crystal	system	method	remark	initial-state O 1s binding-energy shift (relative to its element's mean in the defect-free film) [eV]	initial-state O 1s binding-energy shift (relative to the same atom without the defect) [eV]
reduced-density amorphous InGaZnO4 (ρ = 5.53 g cm⁻³)	O atom (bonded to 2 In and 1 Ga; 3.23 Å from the defect) at an O vacancy holding one H (charge +1; as H on metal; the missing O was bonded to 1 In, 1 Ga and 1 Zn; nearest metals Ga at 1.7 Å, Zn at 2.0 Å, In at 2.3 Å, Ga at 2.8 Å and Ga at 3.3 Å)	r²SCAN	not checked against measurements; a learned potential made the glass; includes a lasting rearrangement of the glass; without the cell's charged background, about 0.2 eV higher per unit of positive charge; with the core hole its sign may differ	0.50	0.32